Compound; Functional; Remark; Result
Sr0.5Pb0.5SnO3–KNbO3 heterointerface grown on Sr0.5Pb0.5HfO3(001); a dielectric-dependent hybrid + SOC; this method failed a lab check: barrier for electrons; electron barrier from the first layer into the second -0.639 eV
InGaSb (62.5% In)–InAlSb (81.25% In) heterointerface grown on InSb(001); HSE06 + SOC; a layer has next to no gap; "electron barrier from the first layer into the second 0.295 eV; hole barrier from the first layer into the second 0.148 eV; calculated first layer's gap -0.135 eV; calculated second layer's gap 0.309 eV"